First-principles data

Within rVV10, VMoCl6 in P-31m (+1% biaxial strain in the (10-10) plane) is found to have a lattice constant c of 5.899 Å, a density of 3.118 g/cm³, a mean distance to the nearest neighbour of 2.413 Å, a shortest distance from V to its first shell of neighbours of 2.408 Å, a longest distance from V to its first shell of neighbours of 2.410 Å and a strain normal to the (10-10) plane of -0.455 %. Within GGA-PBE, InN (indium(III) nitride) (biaxial ε∥ = -1.5%, (101̄0) plane) is found to have a lattice constant c of 5.690 Å, a density of 6.815 g/cm³, a mean distance to the nearest neighbour of 2.167 Å, a shortest distance from N to its first shell of neighbours of 2.167 Å, a longest distance from N to its first shell of neighbours of 2.173 Å and a strain normal to the (10-10) plane of 1.312 %. Experimentally, unstrained InN (P63mc) has a density of 6.81 g/cm³ (298 K). Experimentally, unstrained InN (hexagonal, P63mc) has a = 3.54, c = 5.704 Å. Within GGA-PBE, B4 magnesia (biaxial ε∥ = +2%, (101̄0) plane) is found to have a lattice constant c of 5.215 Å, a density of 2.700 g/cm³, a mean distance to the nearest neighbour of 1.997 Å, a shortest distance from O to its first shell of neighbours of 1.997 Å, a longest distance from O to its first shell of neighbours of 2.018 Å and a strain normal to the (10-10) plane of -1.875 %. As measured, unstrained MgO (periclase, Fm-3m) has a density of 3.58 g/cm³ (298 K). S (sulphur) in Pbam (uniaxial [001] strain of +1%) was studied in PBE+D3(BJ), where its lattice constant c equals 2.551 Å, its density equals 2.561 g/cm³ and its mean transverse strain equals -0.113 %. In the lab, unstrained S (rhombic α, Fddd) shows a density of 2.07 g/cm³ (293 K). SnGe9 in R3m (-2.4% uniaxial strain along [1-100]) was studied in GGA-PBEsol, where its lattice constant c equals 50.24 Å, its density equals 5.406 g/cm³, its mean distance to the nearest neighbour equals 2.466 Å, its shortest distance from Ge to its first shell of neighbours equals 2.445 Å and its longest distance from Ge to its first shell of neighbours equals 2.639 Å. Within GGA-PBE, Pb₂TeS in P4/mmm (remark: doubtful) is found to have a lattice constant c of 7.810 Å. Within LDA, PbSnBi2 in R3m (at 2 GPa) (remark: doubtful) is found to have a lattice constant c of 23.43 Å. 19H-carborundum (biaxial ε∥ = -1%, (101̄0) plane) was studied in GGA-PBE, where its lattice constant c equals 47.70 Å, its density equals 3.210 g/cm³, its mean distance to the nearest neighbour equals 1.886 Å, its shortest distance from Si to its first shell of neighbours equals 1.885 Å, its longest distance from Si to its first shell of neighbours equals 1.895 Å and its strain normal to the (10-10) plane equals 0.342 %. When unstrained SiC (19H, P3m1) is measured, a = 3.08, c = 47.85 Å. When unstrained SiC (6H, P63mc) is measured, the density is 3.21 g/cm³ (calculated from cell, X-ray). Within GGA-PBE, SbNbC₂ in P6₃mc (remark: doubtful) is found to have a lattice constant c of 16.03 Å. Within GGA-PBEsol, 8H-zinc(II) sulfide (biaxial ε∥ = -1%, (101̄0) plane) is found to have a lattice constant c of 24.53 Å, a density of 4.254 g/cm³, a mean distance to the nearest neighbour of 2.309 Å, a shortest distance from S to its first shell of neighbours of 2.308 Å, a longest distance from S to its first shell of neighbours of 2.317 Å and a strain normal to the (10-10) plane of 0.887 %. In the lab, unstrained ZnS (8H, P63mc) shows a = 3.82, c = 24.96 Å. In the lab, unstrained ZnS (hexagonal, P63mc) shows a density of 3.98 g/cm³ (298 K). BaCl₂ (barium dichloride) in P3̄m1 was studied in PBE+D3(BJ) (remark: doubtful), where its lattice constant c equals 5.359 Å. Within GGA-PBE, Ta₃Ru₅B₂ in P4/mbm (uniaxial [110] strain of -1.2%) (remark: doubtful: the k-mesh, or the interpolation on it, may be too coarse) is found to have a lattice constant c of 3.014 Å, a density of 13.31 g/cm³, a mean distance to the nearest neighbour of 2.332 Å, a shortest distance from B to its first shell of neighbours of 2.180 Å, a longest distance from B to its first shell of neighbours of 2.214 Å and a mean transverse strain of 0.313 %. Within GGA-PBE, WMoO₆ in P4mm (uniaxial [100] strain of +1.6%) is found to have a lattice constant c of 4.079 Å, a density of 5.371 g/cm³, a mean distance to the nearest neighbour of 1.820 Å, a shortest distance from O to its first shell of neighbours of 1.711 Å, a longest distance from O to its first shell of neighbours of 1.913 Å and a mean transverse strain of -0.689 %. Within GGA-PBEsol, hexagonal PtPb (biaxial ε∥ = +0.5%, (101̄0) plane) is found to have a lattice constant c of 5.493 Å, a density of 15.26 g/cm³, a mean distance to the nearest neighbour of 2.788 Å, a shortest distance from Pt to its first shell of neighbours of 2.746 Å, a longest distance from Pt to its first shell of neighbours of 2.833 Å and a strain normal to the (10-10) plane of -0.622 %. When unstrained PtPb (B8_1, P63/mmc) is measured, a = 4.26, c = 5.47 Å. Ge₉Si₇ in P3m1 (biaxial ε∥ = +0.5%, (101̄0) plane) was studied in GGA-PBE, where its lattice constant c equals 26.14 Å, its density equals 3.955 g/cm³, its mean distance to the nearest neighbour equals 2.418 Å, its shortest distance from Si to its first shell of neighbours equals 2.364 Å, its longest distance from Si to its first shell of neighbours equals 2.456 Å and its strain normal to the (10-10) plane equals -0.202 %. Within GGA-PBEsol, LaCu₂Si in R3̄m (remark: doubtful) is found to have a lattice constant c of 15.07 Å. InGa₂Al₃N₆ in P3m1 (biaxial ε∥ = -2.4%, (101̄0) plane) was studied in GGA-PBE, where its lattice constant c equals 15.44 Å, its density equals 5.052 g/cm³, its mean distance to the nearest neighbour equals 1.912 Å, its shortest distance from Ga to its first shell of neighbours equals 1.947 Å, its longest distance from Ga to its first shell of neighbours equals 1.965 Å and its strain normal to the (10-10) plane equals 1.618 %. ScAlIn₂O₆ in R3 (biaxial ε∥ = +2.4%, (101̄0) plane) was studied in r²SCAN, where its lattice constant c equals 14.35 Å, its density equals 5.683 g/cm³, its mean distance to the nearest neighbour equals 1.999 Å, its shortest distance from Sc to its first shell of neighbours equals 2.052 Å, its longest distance from Sc to its first shell of neighbours equals 2.271 Å and its strain normal to the (10-10) plane equals -1.782 %. Within GGA-PBEsol, matlockite-type BaFI (uniaxial [100] strain of -0.8%) is found to have a lattice constant c of 7.922 Å, a density of 5.661 g/cm³, a mean distance to the nearest neighbour of 2.948 Å, a shortest distance from Ba to its first shell of neighbours of 2.652 Å, a longest distance from Ba to its first shell of neighbours of 2.669 Å and a mean transverse strain of 0.323 %. Experimentally, BaFI (P4/nmm) has a density of 5.45 g/cm³ (Eu-doped). Experimentally, unstrained BaFI (E0_1 type, P4/nmm) has a = 4.66, c = 7.95 Å. high quartz (silicon dioxide) (biaxial ε∥ = -3%, (101̄0) plane) was studied in GGA-PBEsol, where its lattice constant c equals 5.399 Å, its density equals 2.474 g/cm³, its mean distance to the nearest neighbour equals 1.606 Å, its shortest distance from O to its first shell of neighbours equals 1.601 Å, its longest distance from O to its first shell of neighbours equals 1.611 Å and its strain normal to the (10-10) plane equals 3.091 %. As measured, unstrained SiO2 (high quartz, P6222) has a density of 2.52 g/cm³ (theoretical density, high-temperature phase). As measured, unstrained SiO2 (β-quartz, P6222) has a = 4.999, c = 5.459 Å. MgSn₅O₆ in P4mm was studied in rev-vdW-DF2 (remark: doubtful), where its lattice constant c equals 14.37 Å. Within GGA-PBE, TiO₂ (titania) in P6₂22 (biaxial ε∥ = -2%, (101̄0) plane) is found to have a lattice constant c of 6.198 Å, a density of 2.226 g/cm³, a mean distance to the nearest neighbour of 1.814 Å, a shortest distance from O to its first shell of neighbours of 1.810 Å, a longest distance from O to its first shell of neighbours of 1.820 Å and a strain normal to the (10-10) plane of 2.549 %. Experimentally, unstrained TiO2 (phase not stated) has a density of 4.28 g/cm³ (300 K). Within LDA, Ti₃V₂CN₄ in R3̄m (uniaxial [112̄0] strain of -2.4%) is found to have a lattice constant c of 36.04 Å, a density of 5.963 g/cm³, a mean distance to the nearest neighbour of 2.047 Å, a shortest distance from C to its first shell of neighbours of 2.018 Å, a longest distance from C to its first shell of neighbours of 2.032 Å and a mean transverse strain of 0.608 %. Zn₄Ta₂O₉ in P3̄c1 (biaxial ε∥ = +3%, (101̄0) plane) was studied in LDA, where its lattice constant c equals 14.44 Å, its density equals 7.766 g/cm³, its shortest distance from Ta to its first shell of neighbours equals 1.878 Å, its longest distance from Ta to its first shell of neighbours equals 2.161 Å and its strain normal to the (10-10) plane equals -2.746 %. Cd2SSe in R-3m was studied in GGA-PBE (remark: doubtful), where its lattice constant c equals 19.43 Å. GeF₄ (germanium(IV) fluoride) in I4/mmm was studied in PBE+D3(BJ) (remark: doubtful), where its lattice constant c equals 9.023 Å. Within GGA-PBEsol, CsGeCl₃ (caesium germanium chloride) in R3m (remark: doubtful) is found to have a lattice constant c of 9.198 Å. C (carbon) in R3̄m (uniaxial [11̄00] strain of +1%) was studied in rev-vdW-DF2, where its lattice constant c equals 20.56 Å, its density equals 2.193 g/cm³, its mean distance to the nearest neighbour equals 1.426 Å, its shortest distance from C to its first shell of neighbours equals 1.426 Å, its longest distance from C to its first shell of neighbours equals 1.435 Å and its mean transverse strain equals -0.052 %. In the lab, unstrained C (phase not stated) shows a density of 2266 kg/m³. CaFe₂PAs in I4mm (uniaxial [100] strain of -2%) was studied in GGA-PBEsol, where its lattice constant c equals 10.08 Å, its density equals 5.769 g/cm³, its mean distance to the nearest neighbour equals 2.366 Å, its shortest distance from P to its first shell of neighbours equals 2.164 Å, its longest distance from P to its first shell of neighbours equals 2.184 Å and its mean transverse strain equals 0.673 %. Within GGA-PBEsol, In₅P₄Sb in R3m (biaxial ε∥ = -2%, (112̄0) plane) is found to have a lattice constant c of 51.17 Å, a density of 5.139 g/cm³, a mean distance to the nearest neighbour of 2.542 Å, a shortest distance from Sb to its first shell of neighbours of 2.708 Å, a longest distance from Sb to its first shell of neighbours of 2.778 Å and a strain normal to the (11-20) plane of 1.664 %. Within GGA-PBE, Hg2SSe in R3m (remark: doubtful) is found to have a lattice constant c of 21.29 Å. AlCu in R-3m (+0.5% biaxial strain in the (10-10) plane) was studied in GGA-PBE, where its lattice constant c equals 25.10 Å, its density equals 5.341 g/cm³, its mean distance to the nearest neighbour equals 2.571 Å, its shortest distance from Al to its first shell of neighbours equals 2.571 Å, its longest distance from Al to its first shell of neighbours equals 2.844 Å and its strain normal to the (10-10) plane equals -0.626 %. Experiment gives unstrained AlCu (body-centered orthorhombic) a density of 5.13 g/cm³.